Computed values

Within PBEsol, ZnSe [R3m] (+0.5% biaxial strain in the (0001) plane) is found to have a hole mass (harmonic mean over directions) of 0.230 m_e, an energy relative to the unstrained cell of 0.364 meV/atom and a mean in-plane stress, positive in tension of 0.653 GPa. Measurements on unstrained ZnSe (phase not stated) find a hole mass of 0.6 m_e (300 K, zincblende and wurtzite not distinguished).

K4HF3 [Pm-3m] was studied in PBEsol (remark: without LO-TO splitting), where its highest zone-center phonon equals 657 cm-1.